Computed values

compound  space group  case  method  remark  result  experiment
Ga3Se2S  -  freestanding sheet, +3% biaxial strain in its plane  AM05  -  electron affinity 4.4 eV  -
Fe5Co2MnNi2  P4/mmm  at 6 GPa  PBEsol  -  density of states within about 0.2 eV of the Fermi level 1.174 states/eV per atom; spin polarisation near the Fermi level -41.09 %; largest spin moment on one atom 2.774 μB  -
ordered Sn1.5Ge1.5N4  C2  +0.5% uniaxial strain along [100]  RPBE  doubtful  hole mass (harmonic mean over directions) 1.552 m_e  -
GeAsSe  -  freestanding sheet, +2% uniaxial strain in its plane, at right angles to a shortest lattice vector  PBE  -  transverse strain in the plane -1.168 %  -
AlB3N2P2  Imm2  -  PBE+D3(BJ)  doubtful  hole mass (harmonic mean over directions) 0.456 m_e  -
Al6P5As  Cm  -  PET-OMAD-S (machine-learned potential)  -  lowest optical phonon at the zone centre (negative if imaginary) 81.25 cm⁻¹  -
WGeSiO6  P2  -  MACE-MPA-0 (machine-learned potential)  -  volume 17 Å³/atom  -
MoCo  R-3m  on the lattice of MoRu  r²SCAN  -  calculated band gap 0.0 eV  -
CaHfAu8Sb4  C2/m  -  PBE  -  density of states within about 0.4 eV of the Fermi level 0.372 states/eV per atom  -
Na3AsS4 (sodium thioarsenate)  I-43m  on the lattice of Na3PS4  HSE06@PBE  -  calculated band gap 2.5 eV  -
half-Heusler MnPtSb  -  -  LDA  -  density of states within about 0.2 eV of the Fermi level 0.302 states/eV per atom; mean Fermi velocity 6.791 10⁵ m/s; spin polarisation near the Fermi level 79.27 %; largest spin moment on one atom 3.725 μB  ordered moment = 4.02 μB (half-Heusler, for Mn, spin moment only, XMCD sum rules)
ordered GaTe0.5Se0.5  P-3m1  +1.5% uniaxial strain along [1-100]  MACE-MPA-0+D3(BJ) (machine-learned potential)  -  energy relative to the unstrained cell 1.176 meV/atom; uniaxial stress, positive in tension 0.926 GPa  -